{"formula": "CrO2Cl2 + Si2H6 → CrO2(SiH3)Cl + SiH3Cl silylation transition state in the gas phase", "case": "singlet path", "xc": "ωB97X-D3(BJ)", "breaking chromium–chlorine bond distance [Å]": 2.28, "Mayer bond order of the scissile chromium–chlorine bond": 0.77, "r_Si–Si (bond being broken) [Å]": 2.55, "Mayer bond order for the silicon–silicon bond being cleaved": 0.45, "distance between the Cr and Si atoms of the bond being made [Å]": 2.61, "MBO(Cr···Si) for the bond being formed": 0.54}
{"formula": "the gas-phase ligand exchange CrO2Cl2 + AlH3 → CrH(O)2Cl + AlH2Cl", "xc": "ωB97X-D3(BJ)", "r(Cr–Cl) of the reacting bond in the first reactant [Å]": 2.11, "MBO(Cr–Cl) for the reacting bond in the first reactant": 1.05, "q(Cr) (Hirshfeld, reactant 1) [e]": 0.70, "length of the reacting Al–H bond in the second reactant [Å]": 1.59, "second-reactant Mayer bond order for the Al–H bond that undergoes reaction": 0.95, "net atomic charge of Al in the second reactant from Hirshfeld analysis [e]": 0.49}